Si0.5Ge0.5(100)-(2×1), with one H on each dimer atom, after replacing 4.9 H per nm² by I, removal of one surface atom as GeI(g), simulation cell with a 1.23 nm² cross-section parallel to the surface
functional: rev-vdW-DF2//r2SCAN+rVV10
remark: not checked against measurements; an upper bound; one random arrangement of the alloy
energy required for removal at the least strongly held site found, any ligands being taken from the surface: 4.22 eV

HCl-adsorbed β-Si3N4(10-10) (6.8 molecules/nm², initially bare), removal of one surface atom as NH3(g), simulation cell with a 1.32 nm² cross-section parallel to the surface
functional: RPBE//r2SCAN+rVV10
remark: not checked against measurements; a rebuilt layer, which a real surface needn't reach; an upper bound
energy required for removal at the least strongly held site found, any ligands being taken from the surface: 4.54 eV